Calculated properties

Q: What does binary-encounter-Bethe (BEB) theory on G0W0 levels//ωB97X-D3(BJ) give for gaseous SiCl2(NMe2) (name: dichloro(dimethylamido)silicon) (remark: not checked against measurements)?
A: The electron kinetic energy at the ionisation cross-section peak (E$_{peak}$) is 70 eV.

Q: What does r2SCAN give for an O atom (bonded to 4 In at 2.12 to 2.27 Å) in amorphous form of In$_{2}$O$_{3}$ (pristine structure from quench run 5) (remark: such values missed their lab check; a learned potential made the glass)?
A: The ¹⁷O quadrupole coupling constant (C_Q) is -1.41 MHz and the asymmetry parameter of the nuclear quadrupole interaction is 0.84.

Q: What does rev-vdW-DF2 give for a bilayer of HfSSe (S-Hf-Se from the bottom) on HfSSe (Se-Hf-S from the bottom) in AcB CaB stacking (stacking listed bottom to top, anions in uppercase) (remark: not checked against measurements; sensitive to the choice of valence shells)?
A: The distance from the top atomic plane of the lower layer to the bottom atomic plane of the upper layer is 3.019 Å.

Q: What does HSE06 (partly with r²SCAN force constants) + T-matrix and Boltzmann transport give for a Cr dopant on a Zn site in ZnO (zinc oxide) (defect conc. 1E20/cm3, q = +2, 2 unpaired e⁻, excl. free-carrier scattering) (remark: the same calculation in r2SCAN missed its lab check on dopants that give free carriers; the defect's scattering is probably a little low; leaves out scattering by the defect's spin or reorientation)?
A: The mean phonon-defect scattering rate τ⁻¹ at 1.5 THz from the force-constant perturbation V$_{K}$ alone is 1.2 ns⁻¹, the mean phonon-defect scattering rate τ⁻¹ at 2 THz from the force-constant perturbation V$_{K}$ alone is 4.1 ns⁻¹, the mean phonon-defect scattering rate τ⁻¹ at 3 THz from the force-constant perturbation V$_{K}$ alone is 50 ns⁻¹ and the mean phonon-defect scattering rate τ⁻¹ at 4 THz from the force-constant perturbation V$_{K}$ alone is 65 ns⁻¹.

Task: estimate the r2SCAN result for a Ga atom (bonded to 5 O at 1.85 to 2.09 Å) in amorphous 2:3:1 indium-gallium-zinc oxide (pristine structure from quench run 7) (remark: such values missed their lab check; a learned potential made the glass).
Answer: C_Q (e²qQ/h) of ⁷¹Ga -22.0 MHz and asymmetry parameter of the nuclear quadrupole interaction 0.54

Q: What does DD-PBE0 on HSE06 geometries give for an O dopant on a N site paired with a C dopant on a N site in h-boron nitride (space group P6$_{3}$/mmc) (at the measured lattice, charge +1, spin 1/2, about Cs symmetry, nucleus: N with 3 B at 1.40 to 1.48 Å, 2.53 Å from the atom with the most spin)?
A: The isotropic ¹⁴N hfcc is 1.51 MHz, the nitrogen-14 anisotropic hyperfine parameter (A∥ − a)/2 is 2.50 MHz, the ¹⁴N nuclear quadrupole coupling constant is -0.41 MHz and the integrated spin magnetization in the atom's Voronoi volume is 0.046 electrons.

Task: estimate the PBEsol result for diffusion of the pair of substitutional Mo and a vacancy on Al sites along the Σ3 (112)[1-10] symmetric tilt grain boundary in CsCl-type IrAl (remark: not checked against measurements; not relaxed in its magnetic state).
Answer: energy barrier to migration along [1$\bar{1}$0] 3.00 eV

Task: estimate the r²SCAN + transition-state theory result for O at an interstitial site in amorphous In-Ga oxide (In:Ga = 1:5 at. ratio) (per-site values, averaged) (remark: a learned potential made the glass; not checked against measurements; a lower hop is often missed).
Answer: log₁₀(k/s⁻¹) for the lowest-barrier hop of the excess oxide ion, q = -2, 100 °C 2.0, log₁₀(k/s⁻¹) for the lowest-barrier hop of the excess oxide ion, q = -2, 250 °C 5.2 and log₁₀(k/s⁻¹) for the lowest-barrier hop of the excess oxide ion, q = -2, 400 °C 7.0

Q: What does HSE06-D3(BJ)//r²SCAN+rVV10 with a ωB97M-V cluster correction give for the reaction SiH2Cl2(g) → SiHCl2* + H* (dissociative adsorption; SiHCl2 goes to the Sn atom and H to the Ge atom) at the two atoms of one dimer (bare Ge and bare Sn) on H-terminated Ge(001)-(2×1) except at the reaction site (2.56 nm² slab cell) (remark: r2SCAN+rVV10 missed its lab check on barriers; one fragment hasn't reached its own site; the saddle may be that of another motion)?
A: The ΔE‡ (from an intermediate) is 0.78 eV, the transition state energy with respect to the isolated reactants is 0.08 eV and the maximum uphill energy along the reaction pathway, from any state to any later one is 0.78 eV.

Task: estimate the r²SCAN ΔSCF on r²SCAN+rVV10 geometries result for an N atom (in C12H29N3Ta; bonded to 2 C and Ta, and to Ti of the surface) of the adsorbed product of the step Ta(NtBu)(NEt2)3 → Ta(NtBu)(NEt2)2* + NEt2* on pristine TiN(100) (adsorption density 0.86 nm⁻²) (remark: not checked against measurements; the product may have lower forms; the hole is probably overscreened in this small cell).
Answer: core-level N 1s binding-energy shift (relative to N bonded to 2 C and Ta in gaseous Ta(NtBu)(NEt2)3, after adding the adsorbate-free surface's work function) -0.91 eV and final-state (screening) part of the N 1s shift (relative to N bonded to 2 C and Ta in gaseous Ta(NtBu)(NEt2)3, after adding the adsorbate-free surface's work function) -1.84 eV

Q: What does PBEsol with a finer k-mesh on r²SCAN+rVV10 geometries give for a shorted capacitor of polar (Pca21) Hf0.5Zr0.5O2 (001) on Ti-ended TiN(111) and under Al(111) (8 cation planes thick, ordered alloy, rock-salt TiN and fcc Al strained to fit the film, abrupt single-domain model, polarization counted from cubic fluorite, polarized away from the top interface) (remark: the same calculation in HSE06 missed its lab check; the top electrode is strained by up to 6.9%; an electrode reconstructed; the film became distorted at an interface)?
A: The electron barrier Φ$_{e}$ at the interface with negative bound polarization charge is 1.06 eV, the φ$_{Bn}$ at the interface where P points from the film into the electrode is 0.30 eV, the φ$_{Bp}$ at the interface where P points from the electrode into the film is 2.92 eV and the φ$_{Bp}$ at the interface where P points from the film into the electrode is 3.68 eV.

Task: estimate the r²SCAN with a full core hole result for an O atom (neighbours Zn at 1.91 Å (which has 4 O), Zn at 1.95 Å (4 O), Zn at 1.99 Å (4 O), Zn at 2.05 Å (4 O)) in gallium zinc oxide (amorphous, 1 Ga per 5 Zn) (sample 7, generated by quenching, no defect introduced, smeared by 1 eV, energy axis anchored to the peak position measured for ZnO) (remark: such values missed their lab check; a learned potential made the glass).
Answer: photon energy at which the O K-edge absorption cross section first reaches 0.25 Mb 532.28 eV, center of mass of the O K-edge XAS spectrum between 528 and 548 eV 538.58 eV, 1st peak energy in O K-XANES (of 3 peaks) 534.5 eV, energy of the 2nd of 3 peaks in the O K-edge XANES 536.6 eV and O K-edge XAS peak energy E$_{peak}$ (3rd of 3) 545.7 eV